First-principles data

[RPBE] diffusion of B along the fcc Rh Σ5 (310)[001] symmetric tilt GB (remark: the same calculation in r2SCAN missed its lab check): Em(B_i) along [001] = 1.05 eV, Em(B_i) along [1-30] = 0.89 eV